Calculated properties

crystal & symmetry & case & method & remark & result \\
\hline
monoclinic ZrO2 & P21/c & C on O's site next to Ga on Zr's site, charge +2, spin 1/2, on the O site with 3 Zr at a mean 2.09 Å, about C1 symmetry, nucleus: Ga with 1 C at 1.90 Å and 4 O at 1.93 to 2.04 Å, part of the defect, 1.9 Å from the atom with the most spin & r2SCAN on HSE06 geometries & the isotropic part lacks core polarization; in a test radical the isotropic part was over 25% off the all-electron value & isotropic ⁶⁹Ga hyperfine coupling a 303 MHz; axial ⁶⁹Ga hyperfine coupling b (A∥ = a + 2b) 14.8 MHz \\
(0001)-oriented wurtzite Ga0.67Sc0.33N between short-circuited tantalum-terminated TaC(111) electrodes & - & 8 cation planes thick, ordered alloy with zigzag chains of the rarer cation, rock-salt TaC strained to fit the film, abrupt single-domain model & PBEsol with a finer k-mesh on r2SCAN+rVV10 geometries & the same calculation in r2SCAN+rVV10 missed its lab check; a band edge may be pinned at the Fermi level; includes any change in the interface's bonding & change in the electron barrier on polarization switching (pointing away from the electrode minus toward it) 0.79 eV \\
diamond-cubic Ge & - & Ga-F pair (Ga_{Ge}–F_{i}), at the measured lattice, charge 0, atom: Ga with 1 F at 1.93 Å and 3 Ge at 2.39 to 2.40 Å, part of the defect & r2SCAN ΔSCF & such values missed their lab check, which had only other elements; one k-point can split like atoms by about 0.3 eV & core-level Ga 2p binding-energy shift (relative to Ga on Ge's site at charge -1) 0.71 eV; initial-state part of the Ga 2p shift (relative to Ga on Ge's site at charge -1) 0.44 eV; final-state (screening) part of the Ga 2p shift (relative to Ga on Ge's site at charge -1) 0.27 eV \\
monoclinic As2Se3 & P21/c & Bi on Se's site, on the 4e site with 2 As neighbours at a mean 2.45 Å & DD-RSH-CAM & spin-orbit coupling matters here, and is left out; a charge may not be stable; this method missed its lab check & transition level above valence band (+3/+1) 0.14 eV; transition level below conduction band (+3/+1) 2.02 eV \\
hexagonal La2O3 & P-3m1 & Zr on La's site next to a vacancy of O, charge -2, spin 3/2, on the O site with 4 La at a mean 2.39 Å, about C3v symmetry, nucleus: O with 1 Zr at 2.06 Å and 3 La at 2.41 to 2.61 Å, 2.61 Å from the atom with the most spin, mean of 3 alike & PBEsol on HSE06 geometries & - & isotropic ¹⁷O hyperfine coupling a -0.22 MHz; axial ¹⁷O hyperfine coupling b (A∥ = a + 2b) 1.02 MHz; quadrupole coupling eQVzz/h of ¹⁷O -1.33 MHz; net spin on the atom (in its Voronoi cell) 0.102 electrons \\
W2N & I41/amd & Fe on W's site & r²SCAN & - & Bader charge of Fe 0.43 e; magnetic moment of Fe 2.78 μB; relaxation volume 0.7 Å³; shortest Fe-N distance 2.14 Å; shortest Fe-W distance 2.60 Å \\
Y on Mo's site beside a vacancy of Se in free-standing monolayer 2H-MoSe2 & - & - & HSE06 & not checked against measurements & binding energy (positive if they attract) (between neutral defects) 0.86 eV \\
amorphous Zr2Al2O7 & - & one H2 molecule, at one cell's bottleneck, in a ring of 3 Al, 2 Zr and 5 O atoms, centred 1.17 Å from the nearest atom of the undisturbed glass, closest contact H to O 1.74 Å, at the transition state & r2SCAN+rVV10 & a learned potential made the glass; bonds of the glass change; for the intact gas, which may also react with the glass; a lower path may be missing & Bader charge of the molecule -0.06 e; bond length in the molecule 0.759 Å; largest displacement of an atom of the glass 1.18 Å; strain energy of the glass 1.35 eV \\
Au & Fm-3m & Sb on Au's site at the 1/2⟨110⟩ 60° dislocation, Burgers vector 1/2⟨110⟩, line along ⟨110⟩, glide plane (111), one defect per 8.7 Å of line & RPBE on PBEsol geometries & the same calculation in r2SCAN missed its lab check in other metals & binding energy to the dislocation (positive if they attract) 0.21 eV \\
O vacancy with added Cl near the interface of amorphous SiO2 on β-Ga2O3(-201) & - & 1.0 Å into the β-Ga2O3 from interface 1 & HISS & one site in one model; shallow levels aren't counted & stable charge with the Fermi level at the VBM of β-Ga2O3 1 e; stable charge with the Fermi level at the CBM of β-Ga2O3 -1 e \\
CdSe & No. 186 & decohesion between adjacent (10-10) planes, wurtzite structure & r²SCAN & this method missed its lab check; leaves out plastic flow and lattice trapping & Griffith mode-I fracture toughness (lowest over the crack front's directions) 0.173 MPa m^0.5; Griffith mode-I fracture toughness (highest over the crack front's directions) 0.178 MPa m^0.5 \\
vapor-phase conversion of WOF4 and Al(CH3)2Cl into WOClF3 and Al(CH3)2F by exchange of ligands & - & - & CCSD(T)//ωB97X-D3(BJ) & not checked against measurements & reaction enthalpy at 298 K -1.2 kJ/mol \\
amorphous oxide of Ga and Zn in the atomic ratio 5:1 & - & Zn atom (bonded to 4 O; 3.61 Å from the defect) at an O vacancy holding one H (charge -1; as H on metal; the missing O was bonded to 3 Ga; nearest metals Ga at 1.6 Å, Ga at 2.1 Å, Ga at 2.2 Å, Zn at 3.2 Å and Ga at 3.6 Å) & r²SCAN & not checked against measurements; a learned potential made the glass; metals trap two of the electrons; without the cell's charged background, about 0.2 eV higher per unit of positive charge; with the core hole its sign may differ & initial-state Zn 1s binding-energy shift (relative to its element's mean in the defect-free film) -0.17 eV; initial-state Zn 1s binding-energy shift (relative to the same atom without the defect) -0.16 eV \\
aqueous Ge-O scission with F⁻ as the etching species (GeH(SiH3)2-OH cluster for SiGe) & - & 3 further explicit waters, etchant at 1 mol/L, associative path & ωB97M-V/C-PCM//B3LYP-D4 & this method missed its lab check; in ωB97M-V/SMD it lies below a neighboring minimum, so is no barrier from that side & Gibbs energy of the second transition state relative to the separated reactants (Ge-O breaks and 2 H transfers, 25 °C) 77.7 kJ/mol \\
one Zr adatom on H-terminated Ru(0001) with H in every fcc hollow & - & - & r2SCAN+rVV10 & this method missed its lab check on metal adatoms; one such structure, met by chance & adsorption energy from the free atom, once it has entered or rearranged the surface -6.030 eV \\
polar orthorhombic (Pca21) Hf0.5Zr0.5O2 with Al on 6.25% of the cation sites and H on 3.12% of the anion sites & - & stress-free, one quasi-random Hf15Zr15Al2O62H2 cell & HSE06 & not checked against measurements & lattice constant a 5.261 Å; lattice constant b 5.018 Å; lattice constant c 5.045 Å \\
elementary step Zr(CH3)F3* → ZrF3* + CH3* on the Al-terminated D0₂₃-ZrAl3(110) slab & - & - & r2SCAN+rVV10//rev-vdW-DF2 & this method puts whole depositions too far uphill & reaction energy (each species adsorbed separately) 0.70 eV \\
2H-MoS2 (space group P63/mmc) with Zr replacing 2% of the Mo atoms (3.7×10²⁰ cm⁻³) & - & bulk layered crystal, periodic array of neutral dopants, at the undoped r2SCAN+rVV10 lattice, site symmetry -6m2 & r2SCAN+rVV10 & not checked against measurements & mean nearest-neighbor distance of Zr 2.511 Å; displacement of Zr from the lattice site 0.00 Å; mean nearest-neighbor distance of the replaced atom in the undoped host 2.405 Å \\
HfO2 & No. 29 & Mg-vacancy pair (MgHf–VO), charge +1, spin 1/2, on the O site with 3 Hf at a mean 2.10 Å, about C1 symmetry, nucleus: O with 3 Hf at 2.04 to 2.23 Å, 2.56 Å from the atom with the most spin & DD-PBE0 on HSE06 geometries & this charge is never the stable one; the electron may be partly the host's own & isotropic ¹⁷O hyperfine coupling a -14.3 MHz; axial ¹⁷O hyperfine coupling b (A∥ = a + 2b) -15.5 MHz; quadrupole coupling eQVzz/h of ¹⁷O 2.06 MHz; net spin on the atom (in its Voronoi cell) 0.089 electrons \\
HfZrO4 & Pc & Al on Zr's site next to N on O's site, polar orthorhombic phase, Hf and Zr in alternate (001) planes, charge -1, spin 1/2, on the O site with 1 Hf and 2 Zr at a mean 2.11 Å, about C1 symmetry, nucleus: O with 2 Zr at 2.02 to 2.20 Å and 1 Hf at 2.12 Å, 2.7 Å from the atom with the most spin & DD-PBE0 on HSE06 geometries & - & isotropic ¹⁷O hyperfine coupling a -13.1 MHz; axial ¹⁷O hyperfine coupling b (A∥ = a + 2b) -7.24 MHz; quadrupole coupling eQVzz/h of ¹⁷O 1.46 MHz; net spin on the atom (in its Voronoi cell) 0.043 electrons \\
reaction Sc(Me-amd)Cp2* → ScCp2* + Me-amd* on Al/Sc-terminated Al3Sc(111) precovered with 2.5 CH3CH(CH2)CH3 per nm² & - & 2.03 nm² cell, Me-amd: N,N'-dimethylacetamidinate & rev-vdW-DF2 & this method missed its lab check on clean surfaces' barriers; the barrier may be far too high, as the path may not begin at the reactant's lowest pose; the clean surface's value is doubtful; it binds differently on the clean surface & energy of the transition state less that on the clean surface, both relative to the gas 2.05 eV \\
amorphous indium gallium zinc oxide with an atomic ratio of In:Ga:Zn = 3:1:1 & - & Zn atom (bonded to 3 O; to 4 O without the defect; 2.48 Å from the defect) at an O vacancy (charge 0; the missing O was bonded to 3 In and 1 Zn; nearest metals In at 2.0 Å, In at 2.1 Å, Zn at 2.5 Å, In at 2.7 Å and Zn at 2.9 Å) & r²SCAN & such values missed their lab check; a learned potential made the glass; it may ionize in a larger cell & quadrupole coupling C_Q of ⁶⁷Zn 42.6 MHz; field-gradient asymmetry η 0.19 \\
bare Pd(111) & - & surface Pd atom (bonded to H and 9 Pd; level with the adsorbate-free surface's top heavy atom; one of 4 alike) beside reacted H2 (split into 2 × H (on Pd)), coverage 0.95 per nm² & r2SCAN on r2SCAN+rVV10 geometries & other products may be lower & Bader charge of Pd (ground state) 0.01 e; Bader charge of Pd (with the core hole, counting its charge) 0.20 e \\
Si0.5Ge0.5(100), with OH on each dimer's Si and H on its Ge, on alternate sides of the row & - & band of the Ge-H stretch of GeH bonded to three Si (one mode per cell) at the reacting site before the step O-H* + MoO2Cl2 → O-MoO2Cl* + HCl, 1.2 nm² cell & r2SCAN+rVV10 & one random arrangement of the alloy & mean length of the stretching bonds 1.544 Å; Cartesian force constant between the bond's two atoms (along the bond) 14.6 eV/Å² \\
MgO & Fm-3m & F on O's site next to F on O's site, charge +1, spin 1/2, about D2h symmetry, nucleus: Mg with 5 O at 2.04 to 2.10 Å and 1 F at 2.19 Å, 3.09 Å from the atom with the most spin, mean of 4 alike & r2SCAN on HSE06 geometries & this charge is never the stable one & quadrupole coupling eQVzz/h of ²⁵Mg 5.34 MHz; net spin on the atom (in its Voronoi cell) 0.018 electrons \\
ZB GaAs & - & Mg-vacancy pair (MgGa–VAs), charge +2, atom: Ga with 3 As at 2.39 to 2.40 Å, 3.0 Å from the defect & HSE06 ΔSCF on r2SCAN geometries & such values missed their lab check, which had only other elements; one k-point can split like atoms by about 0.3 eV & core-level Ga 2p binding-energy shift (relative to the perfect crystal) 1.05 eV \\
α-Al2O3 & No. 167 & Cl-F pair (ClO–FO), charge +1, spin 1/2, about C1 symmetry, nucleus: Al with 4 O at 1.77 to 2.01 Å and 1 Cl at 2.18 Å, 2.56 Å from the atom with the most spin & r2SCAN on HSE06 geometries & this charge is never the stable one; the sign means little, as η is near 1 & quadrupole coupling eQVzz/h of ²⁷Al -6.24 MHz \\
zinc-blende GaP & No. 216 & N-O pair (NP–OP), charge 0, spin 1/2, about Cs symmetry, nucleus: Ga with 4 P at 2.36 Å, 3.89 Å from the atom with the most spin, mean of 2 alike & PBEsol on HSE06 geometries & the isotropic part lacks core polarization & isotropic ⁶⁹Ga hyperfine coupling a 74.5 MHz; axial ⁶⁹Ga hyperfine coupling b (A∥ = a + 2b) 4.12 MHz \\
CdTe & No. 216 & Ag interstitial at the Te-terminated core of the Frank partial dislocation of interstitial character, Burgers vector 1/3⟨111⟩, line along ⟨110⟩, fault plane (111), lowest core structure found, one defect per 18.5 Å of line & r²SCAN & this method missed its lab check in Si; the clean core has a lower form, which was corrected for; includes the potential of a charged line, which depends on the cell & binding energy to the dislocation (positive if they attract, Fermi level 0.27 eV above the valence band) 0.69 eV; binding energy to the dislocation (positive if they attract, Fermi level 1.13 eV above the valence band) 1.51 eV \\
a shorted capacitor of tetragonal (P4mm) PbZr0.5Ti0.5O3 (001) between TiN(001) electrodes & - & 17 cation planes thick, ending in (Zr,Ti)O2, ordered alloy, rock-salt TiN strained to fit the film, abrupt single-domain model & LDA on r2SCAN+rVV10 geometries & the same calculation in r2SCAN+rVV10 missed its lab check; the electrode is strained by up to 5.5%; carriers spilled into the film in r2SCAN+rVV10, so barriers and fields reflect a pinned band edge, not the interface; includes any change in the interface's bonding & change in the electron barrier on polarization switching (pointing away from the electrode minus toward it) 0.52 eV \\
dicobalt hexacarbonyl tert-butylacetylene adsorbed on bare InP(110) & - & coverage 0.68 per nm², intact & r2SCAN+rVV10 & - & deformation energy of the surface 0.01 eV; deformation energy of the adsorbate 0.03 eV; interaction energy of the deformed adsorbate and surface -0.95 eV; nonlocal dispersion term of the adsorption energy -0.55 eV \\
uncovered (111) face of copper & - & surface Cu atom (bonded to 9 Cu, and to O of the adsorbate; 0.1 Å above the adsorbate-free surface's top heavy atom; one of 3 alike) beside intact adsorbed Ge(OMe)4, coverage 1.14 per nm² & PBEsol ΔSCF on r2SCAN+rVV10 geometries & its lab check passed, but had no case like this; at best metastable, as a reacted form is lower & core-level Cu 2p3/2 binding energy (from the Fermi level, calibrated to one measured line) 932.40 eV; core-level Cu 2p3/2 binding-energy shift (relative to the substrate's own line) -0.41 eV \\